We ran r2SCAN on BaAl2ZrO6 (R32) and found that its orientationally averaged effective hole mass (harmonic average) is 1.045 m_e. We ran PBEsol on Ga3ScAl2N6 (P31m) (+1% biaxial strain in the (0001) plane) and found that its orientationally averaged effective hole mass (harmonic average) is 1.015 m_e, its ΔE vs. the undeformed cell is 2.468 meV per atom and its average of the two in-plane principal stresses (tension taken as positive) is 3.694 GPa. When RbNaH2 (P4/mmm) is calculated with r2SCAN, the orientationally averaged effective hole mass (harmonic average) is 0.940 m_e. When Cd6Te5Se (P31m) (+1.6% biaxial strain in the (0001) plane) is calculated with PBE+D3, the orientationally averaged effective hole mass (harmonic average) is 0.139 m_e. When ordered GeS0.5Te0.5 (Cm) (+2% biaxial strain in the (001) plane, other dimensions held) is calculated with r2SCAN, the orientationally averaged effective hole mass (harmonic average) is 0.323 m_e, the ΔE vs. the undeformed cell is 4.063 meV per atom and the average of the two in-plane principal stresses (tension taken as positive) is 1.392 GPa. We ran PBEsol on KAlSiO4 (P31c) (-3% biaxial strain in the (0001) plane) and found that its orientationally averaged effective hole mass (harmonic average) is 1.824 m_e, its ΔE vs. the undeformed cell is 10.79 meV per atom and its average of the two in-plane principal stresses (tension taken as positive) is -3.939 GPa. We ran GLLB-SC on ordered Ge1.5Si1.5N4 (Pm) (-2.25% uniaxial strain along [010]) (remark: doubtful) and found that its orientationally averaged effective hole mass (harmonic average) is 7.075 m_e. We ran LDA on WSTe (Cm) (-0.8% uniaxial strain along [100]) and found that its orientationally averaged effective hole mass (harmonic average) is 0.987 m_e. We ran PBEsol on Ruddlesden–Popper Ba3Zr2O7 (+4.5% shear strain between [110] and [001]) (remark: doubtful) and found that its orientationally averaged effective hole mass (harmonic average) is 1.348 m_e. When wurtzite zinc oxide (P63mc) is calculated with PBEsol, the orientationally averaged effective hole mass (harmonic average) is 0.399 m_e. In experiments on it, the hole mass is 0.59 m_e (wurtzite, single value). We ran LDA on HfTiO4 (I-4m2) (+1.5% biaxial strain in the (110) plane) (remark: doubtful) and found that its orientationally averaged effective hole mass (harmonic average) is 2.636 m_e. When PbCl2 (P42/mnm) (on the lattice of CaCl2) is calculated with PBE, the orientationally averaged effective hole mass (harmonic average) is 1.010 m_e. We ran PBE on rock salt gallium nitride and found that its orientationally averaged effective hole mass (harmonic average) is 0.651 m_e. Experimentally, GaN (phase not stated) has a hole mass of 0.6 m_e (4 K). When LaScSe3 (P3m1) is calculated with PBE (remark: doubtful), the orientationally averaged effective hole mass (harmonic average) is 0.521 m_e. We ran r2SCAN on barium dititanate (BaTi2O5) (C2) (-3.6% biaxial strain in the (100) plane, other dimensions held) and found that its orientationally averaged effective hole mass (harmonic average) is 2.198 m_e. We ran PBEsol on a freestanding sheet of BiAs5Se2Te7 (remark: doubtful: two programs disagree under PBEsol) and found that its orientationally averaged effective hole mass (harmonic average) is 0.820 m_e.